1. CsSc$_{21}$As$_{18}$Te$_6$ (space group No. 162): r2SCAN+rVV10 formation energy from the elements -1.52 eV atom⁻¹